{"formula": "orthorhombic Ti3Nb", "sg": "Pmmn", "case": "start: PBEsol", "xc": "G0W0 from PBEsol", "lifetime of electrons at 2 eV by G0W0 from PBEsol [fs]": 2.88, "inelastic mean free path of electrons at 2 eV by G0W0 from PBEsol [nm]": 0.9, "lifetime of holes at 2 eV by G0W0 from PBEsol [fs]": 2.5, "inelastic mean free path of holes at 2 eV by G0W0 from PBEsol [nm]": 0.6, "inelastic mean free path of electrons at 5 eV by G0W0 from PBEsol [nm]": 0.4}
{"formula": "orthorhombic Zn2InPN4", "sg": "Pmn2_1", "xc": "r²SCAN", "electronic permittivity": 5.42, "lowest optical vibration at Γ [cm⁻¹]": 113, "highest vibration at Γ, with the longitudinal shift [cm⁻¹]": 962, "mean frequency of the polar vibrations [cm⁻¹]": 383}
{"formula": "cubic NaAuSb", "sg": "F-43m", "xc": "Ziman's formula (on r2SCAN's electron-phonon coupling, with PBEsol's spin-orbit correction)", "rise of the phonon-limited resistivity with temperature at 300 K in r2SCAN, with any correction for spin-orbit coupling [% per K]": 0.342}
{"formula": "scheelite SrWO4", "sg": "I41/a", "case": "gap: HSE06, wavelength: 589, thickness: 500", "xc": "r2SCAN with independent particles and HSE06's gap", "spread of the onset of absorption between polarisations [eV]": 0.16, "absorption coefficient at 589 nm [per μm]": 0.00, "limiting solar efficiency of a film 500 nm thick [%]": 0.0, "electronic permittivity by independent particles": 3.65, "Abbe number": 40.7}
{"formula": "triclinic Ca4TiSn3Si4O20", "sg": "P-1", "case": "gap: HSE06, wavelength: 589, thickness: 500", "xc": "r2SCAN with independent particles and HSE06's gap, at 589 nm", "refractive index at 589 nm, if that lies below the direct gap": 1.796, "birefringence at 589 nm, if that lies below the direct gap": 0.056}
{"formula": "orthorhombic LiCaAs", "sg": "Pnma", "xc": "r2SCAN+rVV10", "formation energy [eV/atom]": -1.2}
{"formula": "monoclinic Pt8Si2B", "sg": "C2/m", "case": "(001) surface plane", "xc": "r²SCAN", "surface energy [J/m2]": 1.6}
{"formula": "orthorhombic CaMgO2", "sg": "Pmmn", "case": "(010) surface plane", "xc": "r²SCAN", "ionization energy [eV]": 4.6}